Formula, Symmetry, Functional, Remark, Result
TaSi5C6, #156, PET-OMAD-S (machine-learned potential), -, volume per atom 11.0 A^3/atom
SnPb5Te6, #12, hybrid DFT (HSE06), doubtful: it includes the strain energy of another functional's geometry, formation energy from the elements -0.44 eV atom⁻¹
Pb2Sn2CGe3, #25, vdW-DF3-opt2, -, D(E) averaged from about 0.2 eV below to about 0.2 eV above E_F 0.218 states/eV per atom
RuMo3, #123, PET-OMat-S (machine-learned potential), -, volume per atom 15.4 A^3/atom